## MgCo₂B₂ (#139)
MACE-MPA-0 (machine-learned potential) results
shear modulus (VRH average): 100.3 GPa
polycrystalline Young's modulus (Hill): 250.3 GPa
second-order elastic constant C11: 285.2 GPa
second-order elastic constant C12: 126.8 GPa
second-order elastic constant C13: 107.5 GPa
second-order elastic constant C33: 243.9 GPa

## ZnMg₄SeTe₄ (#44)
PET-OMat-S (machine-learned potential) results
shear modulus (VRH average): 14.27 GPa
polycrystalline Young's modulus (Hill): 38.02 GPa
VRH Poisson's ratio: 0.332
longitudinal sound velocity v_l (polycrystalline): 3.809 km s⁻¹
polycrystalline shear wave velocity: 1.910 km s⁻¹
Debye temperature from elastic constants: 201.1 K

## GaPbIO₆ (#149)
MACE-MPA-0 (machine-learned potential) results
shear modulus (VRH average): 40.71 GPa
polycrystalline Young's modulus (Hill): 104.9 GPa
second-order elastic constant C11: 180.3 GPa
second-order elastic constant C12: 85.70 GPa
second-order elastic constant C13: 40.88 GPa
second-order elastic constant C33: 99.11 GPa

## SrFe₂O₆ (#193), on the lattice of SrRu2O6
DFT (PBEsol) results
shear modulus (VRH average): 38.13 GPa
polycrystalline Young's modulus (Hill): 95.57 GPa
second-order elastic constant C11: 151.0 GPa
second-order elastic constant C12: 51.44 GPa
second-order elastic constant C13: 30.54 GPa
second-order elastic constant C33: 84.66 GPa

## CsKLiSb (#11)
AM05 results
shear modulus (VRH average): 7.24 GPa
polycrystalline Young's modulus (Hill): 18.37 GPa
VRH Poisson's ratio: 0.269
longitudinal sound velocity v_l (polycrystalline): 2.667 km s⁻¹
polycrystalline shear wave velocity: 1.499 km s⁻¹

## Mg₂Ta₂O₇ (#12)
MACE-MPA-0 (machine-learned potential) results
shear modulus (VRH average): 37.18 GPa
polycrystalline Young's modulus (Hill): 99.64 GPa
VRH Poisson's ratio: 0.340
longitudinal sound velocity v_l (polycrystalline): 5.229 km s⁻¹
polycrystalline shear wave velocity: 2.574 km s⁻¹
Debye temperature from elastic constants: 356.5 K

## ZrAl2N (Cmmm), on the lattice of ZrTi2N
PET-OMAD-S (machine-learned potential) results
shear modulus (VRH average): 39.88 GPa
polycrystalline Young's modulus (Hill): 106.1 GPa
VRH Poisson's ratio: 0.331
longitudinal sound velocity v_l (polycrystalline): 5.904 km s⁻¹
polycrystalline shear wave velocity: 2.969 km s⁻¹
Debye temperature from elastic constants: 405.5 K

## Mg₂CuAl (#194)
EAM (force field) results
shear modulus (VRH average): 12.46 GPa
polycrystalline Young's modulus (Hill): 34.98 GPa
second-order elastic constant C11: 78.72 GPa
second-order elastic constant C12: 67.84 GPa
second-order elastic constant C13: 44.56 GPa
second-order elastic constant C33: 77.11 GPa

## Co3Pd2Ge3 (P3m1)
MACE-MPA-0 (machine-learned potential) results
shear modulus (VRH average): 33.36 GPa
polycrystalline Young's modulus (Hill): 91.90 GPa
second-order elastic constant C11: 146.2 GPa
second-order elastic constant C12: 90.80 GPa
second-order elastic constant C13: 116.7 GPa
second-order elastic constant C33: 242.0 GPa

## HfZr₂PtAu₂Al₃ (#38)
SevenNet-0 (machine-learned potential) results
shear modulus (VRH average): 20.53 GPa
polycrystalline Young's modulus (Hill): 58.53 GPa
VRH Poisson's ratio: 0.426
longitudinal sound velocity v_l (polycrystalline): 3.932 km s⁻¹
polycrystalline shear wave velocity: 1.415 km s⁻¹
Debye temperature from elastic constants: 180.8 K

## Hg₃STe₂ (#44)
vdW-DF2 results
shear modulus (VRH average): 9.12 GPa
polycrystalline Young's modulus (Hill): 24.76 GPa
VRH Poisson's ratio: 0.358
longitudinal sound velocity v_l (polycrystalline): 2.487 km s⁻¹
polycrystalline shear wave velocity: 1.171 km s⁻¹
Debye temperature from elastic constants: 117.7 K

## Hf₃Sn (#63)
PET-MAD-S 1.6 (machine-learned potential) results
shear modulus (VRH average): 35.58 GPa
polycrystalline Young's modulus (Hill): 96.23 GPa
VRH Poisson's ratio: 0.352
longitudinal sound velocity v_l (polycrystalline): 3.512 km s⁻¹
polycrystalline shear wave velocity: 1.678 km s⁻¹
Debye temperature from elastic constants: 202.1 K